Formula  System  Theory  Remark  ICOHP(Cl-Si), mean for added Cl bonded to 1 Si [eV]  ICOBI-derived mean bond order of Cl–Si bonds formed by added Cl having 1 Si in the first coordination shell
a rearranged form of amorphous SiO2 with free OH, after adsorbing 0.7 HCl per nm²  1.45 nm² cell  r2SCAN+rVV10  a rebuilt layer, which a real surface needn't reach; from a provisional projection; one patch of a glass that a learned potential made  -8.22  0.91